First-principles data

The (010) surface of Ca3Zn2Ge4 [C2/m] (4.2 Å film) was studied in HISS, where its calculated VBM–CBM gap equals 0.00 eV.

Within r2SCAN+D3(BJ)-ATM, a neutral O vacancy (site 3 of 4) in Be2La2O5 [C2/c] (36-atom cell, from the pure elements) is found to have an E_form of 7.06 eV.

Neutral Sc_Ir in In3Ir2Sc3 [P-62m] (24-atom supercell, referenced to the pure elements) was studied in HSE06 (remark: doubtful: it includes the strain energy of another functional's geometry), where its E_form equals 2.32 eV.

O_N in Sr2N2I [C2/c] (1 of 12 replaced) was studied in r2SCAN, where its lattice parameter a equals 15.82 Å, its lattice parameter b equals 4.270 Å, its cell parameter along the c axis equals 6.987 Å, its average distance from the dopant site to its nearest neighbor equals 1.481 Å and its relative variation of the volume per atom equals -0.299 %.